Calculated properties

low-density amorphous InGaZnO$_4$ (5.24 g/cm³), In atom (bonded to 5 O at 2.08 to 2.31 Å), pristine, quenched model 6 by DFT (r2SCAN) (remark: such values missed their lab check, which had only other elements; a learned potential made the glass) → ¹¹⁵In quadrupolar coupling constant C_Q 349 MHz, quadrupolar asymmetry parameter η$_Q$ 0.59
reaction Al(Cp)* → Al* + (Cp)* on Al-terminated Al3Ti(110) by harmonic transition-state theory on optB88-vdW//rev-vdW-DF2 (remark: the same calculation in rev-vdW-DF2 missed its lab check on barriers) → log10 of the forward rate constant in s⁻¹ at 200 °C 4.8, log10 of the forward rate constant in s⁻¹ at 300 °C 6.1, log10 of the forward rate constant in s⁻¹ at 400 °C 7.1, base-10 logarithm of the per-site reverse rate constant in s⁻¹ at 300 °C and unit coverages 9.1, reactive sticking coefficient at 300 °C (log10) 0.0
pair of neutral Al and Rb atoms in vacuum, CM-frame energies, classical scattering off the repulsive wall of the lowest electronic state found by scalar-relativistic ωB97M-V (remark: not checked against measurements) → transport cross-section σ$_{tr}$ at E = 100 eV 3.92 Å², transport cross-section σ$_{tr}$ at E = 300 eV 2.12 Å², transport cross-section σ$_{tr}$ at E = 1000 eV 1.02 Å², transport cross-section σ$_{tr}$ at E = 3000 eV 0.466 Å²
otherwise H-covered Ge(110), band of the bend of GeH bonded to two Ge (the higher in wavenumber of 2 such; one mode per cell) at the reacting site after the step GeH3* → GeH* + H2(g) (at two bonded surface atoms (Ge-GeH3 and Ge-H)), 1.4 nm² cell by r2SCAN+rVV10 (remark: not checked against measurements; this method's intensities are noisy on Si and Ge, and weak ones by twofold or more; the product may have lower forms) → IR intensity per cell with the field normal to the surface 3.0 km/mol
NiSi2 (Fm-3m), Sb on Ni's site by DFT (r2SCAN) (remark: not checked against measurements) → V$_{rel}$ 28.6 Å3, rate of change of formation energy with (001) in-plane biaxial tensile strain -177 meV/%, slope of defect formation energy vs. axial tensile strain, uniaxial stress in the [100] direction -52 meV/%
NbRh$_3$ (No. 194), at the r2SCAN equilibrium geometry by PBEsol + Boltzmann transport with a constant mean free path (remark: not checked against measurements) → transverse orbital magnetoresistance Δρ/ρ at Bλ = 100 T nm (averaged over three axes) 2.0 %, transverse orbital magnetoresistance Δρ/ρ at Bλ = 1000 T nm (averaged over three axes) 34 %, longitudinal orbital MR (three-axis average, field × mean free path = 100 T nm) 0.42 %, longitudinal orbital MR (three-axis average, field × mean free path = 1000 T nm) 5.6 %
pair of neutral Cl and V atoms in vacuum, spin treatment: unrestricted, state: lowest found by scalar-relativistic MP2 (remark: unlike r2SCAN's) → excess of α over β electrons at an interatomic distance of 0.8 Å 0.00, excess of α over β electrons at an interatomic distance of 0.9 Å 0.00, excess of α over β electrons at an interatomic distance of 1.1 Å 4, excess of α over β electrons at an interatomic distance of 1.2 Å 2, excess of α over β electrons at an interatomic distance of 1.3 Å 2, excess of α over β electrons at an interatomic distance of 1.4 Å 2
lone manganese atom on a free-standing one-layer 1H-TaS$_2$ membrane with one missing S atom in the top face by RPBE on rev-vdW-DF2 geometries (remark: the same calculation in r2SCAN+rVV10 missed its lab check) → adsorption energy at the most stable site, relative to the isolated atom (positive = bound) 2.58 eV, saddle-point energy for permeation relative to the free atom -0.02 eV, energy of the lowest-energy site referenced to the adatom on the pristine sheet 0.42 eV, saddle-point energy for permeation through the sheet, relative to an adatom on the pristine sheet 2.97 eV
Int2 (Ge(OH)F$_2$-OGe(OH)$_3$ + H$_3$PO$_4$, Ge–O cleavage, GeO$_2$ cluster model, aq.), 3 further explicit waters, etchant at 1 mol/L, associative path; at this point: adduct by B3LYP-D4/C-PCM → Ge–O distance to the leaving group 1.845 Å
Bi diffusion along the Σ9 (221)[1$\bar{1}$0] STGB in fcc Cu by RPBE (remark: the same calculation in r2SCAN missed its lab check) → segregation energy referenced to the solute's lowest-energy site in bulk Cu (negative values favor segregation) -0.99 eV
dried amorphous SiO2, with strained, exposed Si and 1.4 free OH per nm², O atom (bonded to S, and to Si of the surface) of intact adsorbed MeSO3H, coverage 0.69 per nm² by r2SCAN ΔSCF on r2SCAN+rVV10 geometries (remark: its lab check passed, but had no case like this; one small patch, and a learned potential made the glass; the surface is metastable, as it has a lower form; at best metastable, as a reacted form is lower) → O 1s BE (vs. E$_{vac}$ of the adsorbate-free surface, one-point calibration to experiment) 539.73 eV, ΔBE(O 1s) vs. the substrate peak 1.56 eV, initial-state contribution to the substrate-referenced oxygen 1s binding-energy shift 1.64 eV, final-state term of ΔE$_B$(O 1s) relative to the substrate peak -0.08 eV
Si$_{0.5}$Ge$_{0.5}$(100)-(2×1) with one Cl per dimer atom, etch step (*Ge)(*Si)SiCl2 + Cl(g) → (*Si)SiCl3 + *Ge• (Cl• breaking the Si-Ge back bond, from the Si side; once the site has reacted with 1 Cl2), simulation cell with a 1.22 nm² cross-section parallel to the surface by rev-vdW-DF2//r2SCAN+rVV10 (remark: not checked against measurements; includes the strain of a crowded layer; its electronic state is in doubt; one random arrangement of the alloy; without the halogen atom's spin-orbit coupling) → reaction energy ΔE$_r$ from the isolated reactants to the product -2.27 eV
gaseous dicobalt hexacarbonyl tert-butylacetylene (CCTBA), C atom (bonded to 3 H and C; one of 3 alike), isolated molecule by r2SCAN ΔSCF on r2SCAN+rVV10 geometries → C 1s core-electron binding energy (CEBE) relative to vacuum after calibration to a single measured line 290.51 eV, ΔBE(C 1s) vs. gas-phase CH$_4$ (reference C bonded to 4 H) -0.33 eV, initial-state part of BE(C 1s) − BE(1s of C bonded to 4 H in CH$_4$ gas) 0.73 eV, final-state term of ΔBE(C 1s) vs. gas-phase CH$_4$ (reference C bonded to 4 H) -1.06 eV
pair of neutral P and Ca atoms in vacuum, lowest-lying state found, central collision (b = 0), energy in the centre-of-mass frame by scalar-relativistic ωB97M-V (remark: not checked against measurements) → minimum internuclear distance at a collision energy of 1 eV 1.922 Å, minimum internuclear distance at a collision energy of 3 eV 1.769 Å, minimum internuclear distance at a collision energy of 10 eV 1.504 Å, minimum internuclear distance at a collision energy of 30 eV 1.226 Å, minimum internuclear distance at a collision energy of 100 eV 0.954 Å, minimum internuclear distance at a collision energy of 300 eV 0.685 Å
Sn-substituted Pca2₁ HfO$_2$, 6.25% of cation sites, (001)-oriented film, ε = -2% (biaxial), one Hf$_{30}$Sn$_2$O$_{64}$ special quasirandom structure, monodomain, x1 along the long cell axis, x3 along P referenced to fluorite by DFT (LDA) (remark: not checked against measurements) → stiffness coefficient C44 100 GPa, stiffness coefficient C55 109 GPa, stiffness coefficient C66 159 GPa
pristine Ru(0001), reaction Ru(EtCp)2 → C14H17Ru* + H* (by C-H scission; Ru(EtCp)2 = bis(ethylcyclopentadienyl)ruthenium) at a full inhibitor layer of butanethiol (bound by BuSH → C4H9S* + ½ H2; 5.7 per nm²), supercell area 1.57 nm², p$_{gas}$ = 10 Pa by transition-state theory on rev-vdW-DF2//r2SCAN+rVV10 (remark: not checked against measurements; a structure isn't fully relaxed; from a constrained structure, not a true saddle; with estimated vibrations) → Arrhenius parameter E$_a$ for the rate constant from the adsorbed state at 250 °C 5.09 eV, lg(k/s⁻¹) for the reaction starting from the adsorbed state, 250 °C -36.2, log10 of the reaction probability per surface collision at 250 °C -50.8
scission of HN(CH$_3$)$_2$* into N(CH$_3$)$_2$* and H* on the (100) face of the δ phase of Ni$_2$Si terminated by Ni (axes b < a < c) by RPBE//rev-vdW-DF2 (remark: not checked against measurements) → ΔE$_{rxn}$ (species adsorbed separately) 0.60 eV
Si(CH$_3$)(OC(CH$_3$)(CHC(CH$_3$)(O)))* → SiOC(CH$_3$)(CHC(CH$_3$)(O))* + CH$_3$* on Co(0001) by harmonic transition-state theory on optB88-vdW//rev-vdW-DF2 (remark: the same calculation in rev-vdW-DF2 missed its lab check on barriers) → log10 of the forward rate constant in s⁻¹ at 200 °C -5.0, log10 of the forward rate constant in s⁻¹ at 300 °C -1.9, log10 of the forward rate constant in s⁻¹ at 400 °C 0.4, base-10 logarithm of the per-site reverse rate constant in s⁻¹ at 300 °C and unit coverages 4.1
layered h-Al$_{0.67}$Sc$_{0.33}$N (constrained flat) with 6.25 cat.% Zn and charge-compensating nitrogen vacancies (2.08% of N sites), zero stress, one Al$_{29}$Sc$_{16}$Zn$_3$N$_{47}$ special quasirandom structure (SQS) by DFT (r2SCAN) (remark: not checked against measurements) → energy difference from the wurtzite phase, E − E$_{wurtzite}$ 88.4 meV per formula unit
clean (010)-oriented NiSi surface (Pnma convention, b shorter than a and c), reacted ClF3 (split into Cl (on Si) and 3 × F (on Si)), adsorbed at a surface density of 0.89 × 10¹⁴ per cm² by r2SCAN on r2SCAN+rVV10 geometries (remark: the thin slab distorts; the surface is metastable, as it has a lower form; other products may be lower) → work function after adsorption 5.48 eV
HfF$_4$(100) surface, ligand transfer F* + SiCl2(CH3)2 → Cl* + SiFCl(CH3)2, which hands Cl to a top Hf atom (originally bonded to 6 F), simulation cell with a 1.52 nm² cross-section parallel to the surface by HSE06-D3(BJ)//r2SCAN+rVV10 (remark: not checked against measurements) → adsorption energy of the reactant in the initial state, negative when bound -0.90 eV, energy change of reaction, separated reactants to products after desorption -0.22 eV, reaction energy from the separated reactants to the adsorbed products, before desorption -0.88 eV, desorption energy of the product molecule 0.65 eV
gaseous SnMe3(tBu), name: (tert-butyl)trimethyltin by PBE0-D3(BJ)//ωB97X-D3(BJ) (remark: not checked against measurements) → VIE 8.30 eV, IE_ad 7.41 eV
chlorine-covered silicon (001)-2×1 surface containing rebonded SB steps, reaction PH3(g) + Cl* → PH2* + HCl(g) (exchange with a surface group; the two bonds swap partners) at a surface Si atom that is rebonded to a step, cell cross-section 4.73 nm² parallel to the surface by RPBE//r2SCAN+rVV10 (remark: not checked against measurements; a higher saddle may lie on the way; the saddle covers only a later part of the step) → forward reaction barrier from the adsorbed state 1.20 eV, ΔE‡ measured from the infinitely separated reactants 1.51 eV, reverse barrier from the adsorbed products 0.15 eV
cyclo-CH(CH$_2$CH$_3$)CH$_2$CH$_2$CH$_2$CH$_2$_ads at the Rh(111) surface by rev-vdW-DF2 → ΔZPVE on adsorption -0.1 eV, total net Bader charge summed over the adsorbate atoms 0.03 e, ΔWF on adsorption, 1.01 nm² per adsorbate -0.81 eV, highest harmonic vibrational frequency of the adsorbate 3015 1/cm